DFT results

formula & space group & case & method & remark & result & lab value \\
\hline
ordered Cd$_{0.6}$Zn$_{0.4}$S$_{0.6}$Se$_{0.4}$ (100) & Imm2, orthorhombic & 8.1 Å slab & r2SCAN+rVV10 & doubtful: it includes the strain energy of another functional's geometry & surface energy γ 0.52 J/m^2 & - \\
Sr$_4$MnSnO$_8$ & P4/mmm, tetragonal & $\mathrm{P_{O}}$ (next to 1 Sn), substituted fraction x = 1/16 & HISS & not the ground state; doubtful: the run may have ended in a false, metastable or unconverged electronic or spin state & total spin magnetic moment of the cell 5.889 Bohr magnetons; largest on-site spin moment 2.934 Bohr magnetons & - \\
ZrAuCu (11$\bar{2}$0) & P$\bar{6}$m2, hexagonal & 13.4 Å slab & EAM (force field) & - & surface energy γ 1.34 J/m^2 & - \\
Ba2ZnNSb & P21/m & - & MACE-MPA-0 (machine-learned potential) & - & modulus of rigidity (Hill average) 19.33 GPa; modulus of elasticity (Hill average) 49.22 GPa; highest Gamma-point phonon wavenumber of the calculated cell 484.8 cm-1; Poisson's ratio (Voigt–Reuss–Hill average) 0.273; longitudinal acoustic velocity (polycrystalline average) 3.366 km s⁻¹; polycrystalline transverse sound velocity 1.879 km s⁻¹ & - \\
Ni$_3$W & Pm$\bar{3}$m, cubic & - & GGA-PBEsol & - & density of states within about 0.4 eV of the Fermi energy 1.483 states/eV per atom; spin polarization ratio near the Fermi energy 20.29 %; largest on-site spin moment 0.603 Bohr magnetons; magnetocrystalline anisotropy energy (positive for an easy axis) 0.000 meV atom⁻¹; MAE per unit volume (positive for easy-axis anisotropy) 0.000 MJ/m³; element-resolved orbital moment for the most magnetic element -0.097 Bohr magnetons & - \\
ε-indium monoselenide & - & vanadium substitutional on selenium (site 1 of 2), substituted fraction x = 1/16 & PET-OMat-S (machine-learned potential) & doubtful: it includes the strain energy of another functional's geometry & ΔE$_{sub}$ 3.74 eV & - \\
ordered GeSb$_2$Se$_{0.5}$Te$_{3.5}$ & Pm, monoclinic & $\mathrm{Br_{Te}}$ (site 2 of 7), substituted fraction x = 1/14 & r2SCAN+rVV10 & - & lattice parameter a 7.275 Å; lattice parameter b 4.208 Å; lattice parameter c 14.25 Å; average of the 3 shortest interatomic distances from the doping site 3.049 Å; ΔV$_{atom}$/V$_{atom}$ 0.314 % & - \\
Ca$_4$Pt$_3$Ag (10$\bar{1}$0) & R$\bar{3}$m, rhombohedral & 4.3 Å slab & r²SCAN & - & mean NN distance 2.821 Å; separation of the film's two opposite outermost atomic planes 3.708 Å; minimum nearest-neighbour distance 2.715 Å & - \\
MoCo6Al & P-6m2 & neutral Co vacancy (site 2 of 2), 24-atom cell, from the pure elements & GGA-PBEsol & - & energy of formation 1.94 eV & - \\
ordered Al$_2$S$_2$Te$_{0.5}$Se$_{0.5}$ & Cm, monoclinic & - & SevenNet-l3i5+D3(BJ) (machine-learned potential) & - & atomic volume 21.7 Å3/atom & - \\
ScFe$_4$Si$_2$ (001) & P4$_2$/mnm, tetragonal & 3.7 Å slab & GGA-PBEsol & - & total magnetic moment per atom 1.16 μ_B/atom & - \\
TiNi$_2$Pd & P4/mmm, tetragonal & - & PBEsol+DMFT & - & largest paramagnetic-state d-shell local moment at long times 0.135 Bohr magnetons; largest instantaneous d-shell moment m$_{inst}$ 1.613 Bohr magnetons; quasiparticle mass renormalization 1.226 & - \\
CsPo & P63/mmc & (11-20) surface, 6.2 Å film & HSEsol & - & calculated band-gap energy 0.00 eV & - \\
Ti$_3$Pd$_5$ & P4/mmm, tetragonal & $\mathrm{Be_{Pd}}$ (next to 2 Pd and 8 Ti), 10% Be substitution & SCAN & - & density of states within about 0.4 eV of the Fermi energy 0.624 states/eV per atom & - \\
Hf2Zr2CN3 & P3m1 & Bi substituting for Zr (next to 6 N), 1 in 8 & LAK & doubtful: it includes the strain energy of another functional's geometry & ΔE$_{sub}$ 7.39 eV & - \\
ordered Cd$_{0.25}$Hg$_{0.5}$Zn$_{0.25}$S & P3m1, trigonal & - & MACE-MPA-0 (machine-learned potential) & - & incompressibility 51 GPa & - \\
Nb2W2O11 & R-3m & sheet, 1 layer & r2SCAN+D3(BJ) & - & electron affinity (EA) 6.45 eV & - \\
Sc4SeS2 & R-3m & - & v2-sregTM & - & density of states within about 0.4 eV of the Fermi energy 0.630 states/eV per atom & - \\
Cs$_2$MoO$_2$S$_2$ (001) & C2/c, monoclinic & 8.7 Å slab & r²SCAN & - & surface energy γ 0.14 J/m^2 & - \\
KNaCdSnS$_4$ (100) & I$\bar{4}$, tetragonal & 7.0 Å slab & r²SCAN & - & VBM depth below vacuum 6.31 eV & - \\
InGa$_2$Al$_4$N$_7$ & R3m, rhombohedral & $\mathrm{Vac_{Al}}^{0}$ (site 4 of 4), 42 atoms per supercell & DSH & doubtful & calculated largest spacing between adjacent energy levels near the Fermi level 0.898 eV & - \\
ZnGaBi & F$\bar{4}$3m, cubic & - & GGA-PBEsol & without LO-TO splitting & maximum zone-center phonon frequency (no LO-TO splitting) 125 cm-1 & - \\
TiAg$_2$Al$_9$ & P4/mmm, tetragonal & $\mathrm{Mg_{Ag}}$, substituted fraction x = 1/8 & SOGGA11 & - & density of states within about 0.4 eV of the Fermi energy 0.414 states/eV per atom & - \\
ruthenium (11$\bar{2}$0) & R$\bar{3}$m, rhombohedral & 5.4 Å slab & AM05 & - & electron work function 4.22 eV & Ru (hexagonal close packed, P63/mmc): work function = 4.71 eV \\